First-principles data

DFT (r2SCAN) run on CaY2Be3Si3 in P-62m finished: density = 3.37 g/cc, E_hull (compound itself excluded from the hull) = 23 meV per atom, energy of cohesion = 4.56 eV per atom, density of states at the Fermi level = 0.35 per eV per atom
DFT (r2SCAN) run on Ag5Zr2Hf2 in I4/mmm, non-spin-polarized finished: density = 10.09 g/cc, energy of cohesion = 4.34 eV per atom, density of states at the Fermi level = 0.37 per eV per atom
r2SCAN+U run on CoAcO3 in R-3c, non-spin-polarized finished: density = 9.57 g/cc
DFT (r2SCAN) run on BiK5O5 in Cm finished: density = 3.70 g/cc, energy of cohesion = 3.30 eV per atom